An O atom (bonded to 1 In and 3 Zn; 3.56 Å from the defect) at interstitial H (charge -1; as a hydroxyl; nearest metals Ga at 2.7 Å, In at 2.8 Å, In at 2.8 Å, Zn at 2.9 Å and In at 2.9 Å) in non-crystalline InGaZnO<sub>4</sub> was studied in r²SCAN (remark: such values missed their lab check; a learned potential made the glass; it may ionize in a larger cell; metals trap two of the electrons, and in HSE06 such forms are almost never as stable as charge +1), where its nuclear quadrupole coupling constant C_Q of ¹⁷O equals -1.10 MHz and its η<sub>Q</sub> equals 0.81.

An O atom (bonded to 3 In and 1 Zn; 2.64 Å from the defect) at an O vacancy holding one H (charge -1; as H on metal; the missing O was bonded to 2 In and 1 Zn; nearest metals In at 1.9 Å, Zn at 2.1 Å, In at 2.2 Å, In at 3.2 Å and Zn at 3.6 Å) in a-In-Zn-O (cation ratio In:Zn = 1:1) was studied in LAK on r2SCAN geometries (remark: such values missed their lab check; a learned potential made the glass; the structure isn't a minimum in HSE06; it may ionize in a larger cell; metals trap two of the electrons, and in HSE06 such forms are almost never as stable as charge +1), where its nuclear quadrupole coupling constant C_Q of ¹⁷O equals 2.02 MHz.

Within HSE06 on r2SCAN geometries, an O atom (bonded to 2 Ga and 1 Zn; to 1 In, 2 Ga and 1 Zn without the defect; 1.97 Å from the defect) at interstitial H (charge -1; as a hydroxyl; nearest metals Ga at 2.4 Å, Ga at 2.7 Å, In at 2.7 Å, Ga at 2.8 Å and Ga at 3.1 Å) in amorphous In-Ga-Zn oxide (In:Ga:Zn = 2:1:1) (remark: such values missed their lab check; a learned potential made the glass; the structure isn't a minimum in HSE06; it may ionize in a larger cell; metals trap two of the electrons, and in HSE06 such forms are almost never as stable as charge +1) is found to have a nuclear quadrupole coupling constant C_Q of ¹⁷O of 4.08 MHz.

An O atom (bonded to 2 Ga and 1 Zn; 2.68 Å from the defect) at an O vacancy (charge +2; the missing O was bonded to 3 Ga; nearest metals Ga at 2.4 Å, Ga at 2.5 Å, Ga at 2.6 Å, Ga at 2.8 Å and Zn at 3.0 Å) in amorphous Ga-Zn oxide (Ga:Zn = 2:1) was studied in HSE06 on r2SCAN geometries (remark: such values missed their lab check; a learned potential made the glass; includes a lasting rearrangement of the glass), where its nuclear quadrupole coupling constant C_Q of ¹⁷O equals 5.74 MHz.

Within r²SCAN, an O atom (bonded to 1 In, 1 Ga and 1 Zn; 2.49 Å from the defect) at interstitial H (charge -1; as a hydroxyl; nearest metals Zn at 2.5 Å, Ga at 2.5 Å, In at 2.8 Å, Zn at 2.8 Å and In at 3.0 Å) in amorphous In-Ga-Zn oxide (In:Ga:Zn = 2:2:1) (remark: such values missed their lab check; a learned potential made the glass; metals trap two of the electrons, and in HSE06 such forms are almost never as stable as charge +1) is found to have a nuclear quadrupole coupling constant C_Q of ¹⁷O of 5.00 MHz and a η<sub>Q</sub> of 0.17.

Within LAK on r2SCAN geometries, an O atom (bonded to 3 In and 1 Zn; 3.09 Å from the defect) at an O vacancy (charge +2; the missing O was bonded to 3 In and 1 Zn; nearest metals In at 2.4 Å, In at 2.6 Å, Zn at 2.6 Å, In at 2.7 Å and In at 3.3 Å) in amorphous In-Ga-Zn oxide (In:Ga:Zn = 4:1:1) (remark: such values missed their lab check; a learned potential made the glass) is found to have a nuclear quadrupole coupling constant C_Q of ¹⁷O of 3.94 MHz.

An O atom (bonded to 2 In, 1 Ga and 1 Zn; 3.91 Å from the defect) at an O vacancy (charge +2; the missing O was bonded to 1 In and 3 Zn; nearest metals Zn at 2.2 Å, In at 2.3 Å, Zn at 2.5 Å, Zn at 2.5 Å and Zn at 3.4 Å) in amorphous 3:1:2 indium-gallium-zinc oxide was studied in r²SCAN (remark: such values missed their lab check; a learned potential made the glass), where its nuclear quadrupole coupling constant C_Q of ¹⁷O equals 2.66 MHz and its η<sub>Q</sub> equals 0.10.

Within HSE06 on r2SCAN geometries, an O atom (bonded to 1 In and 3 Zn; 3.58 Å from the defect) at an O vacancy (charge +2; the missing O was bonded to 1 In and 3 Zn; nearest metals In at 1.6 Å, Zn at 2.5 Å, Zn at 2.5 Å, Zn at 2.7 Å and Ga at 3.0 Å) in amorphous 1:1:4 indium-gallium-zinc oxide (remark: such values missed their lab check; a learned potential made the glass) is found to have a nuclear quadrupole coupling constant C_Q of ¹⁷O of -3.09 MHz.

Within LAK on r2SCAN geometries, an O atom (bonded to 2 Ga and 1 Zn; 3.54 Å from the defect) at an O vacancy (charge +2; the missing O was bonded to 1 Ga and 2 Zn; nearest metals Zn at 2.1 Å, Ga at 2.5 Å, Zn at 2.5 Å, Ga at 2.6 Å and Ga at 3.7 Å) in amorphous Ga-Zn oxide (Ga:Zn = 1:2) (remark: such values missed their lab check; a learned potential made the glass) is found to have a nuclear quadrupole coupling constant C_Q of ¹⁷O of 4.54 MHz.

An O atom (bonded to 4 In; 2.70 Å from the defect) at interstitial H (charge -1; as a hydroxyl; nearest metals In at 2.4 Å, In at 2.5 Å, In at 2.5 Å, In at 2.6 Å and In at 3.1 Å) in amorphous 10:1:1 indium-gallium-zinc oxide was studied in r²SCAN (remark: such values missed their lab check; a learned potential made the glass; it may ionize in a larger cell; metals trap two of the electrons, and in HSE06 such forms are almost never as stable as charge +1; includes a lasting rearrangement of the glass), where its nuclear quadrupole coupling constant C_Q of ¹⁷O equals 1.98 MHz and its η<sub>Q</sub> equals 0.60.

An O atom (bonded to 3 Ga at 1.84 to 1.98 Å) (the 2nd highest in coupling of 4 such) in a-In-Ga-O (cation ratio In:Ga = 1:5) (defect-free, melt-quenched sample 1) was studied in r²SCAN (remark: such values missed their lab check; a learned potential made the glass), where its nuclear quadrupole coupling constant C_Q of ¹⁷O equals 6.14 MHz and its η<sub>Q</sub> equals 0.28.